| crystal | space group | system | functional | result |
|---|---|---|---|---|
| ordered Cd0.25Hg0.75S | Pmn2_1 | Zn_Cd defect, 1 of 4 replaced | GW (G0W0@HSE06) | computed widest gap near the Fermi level 0.737 eV; computed gap between filled and empty levels 0.737 eV |
| γ2-Mn5Al8 | - | Si_Mn defect (next to 6 Al and 6 Mn), 1 of 10 replaced | PBEsol+DMFT | largest lasting moment of a d shell in the paramagnet 2.670 μB; largest instantaneous moment of a d shell 3.074 μB |
| Cu4 La4 O1 S7 | R3m | - | HSE06 hybrid DFT | median energy of the optical transitions 6.049 eV |
| ordered Zn0.125Cd0.375Hg0.5Te | Cm | - | DFT (PBEsol) | energy of mixing from CdHgTe2 and ZnHgTe2 in the P3m1 structure 0.995 meV/atom |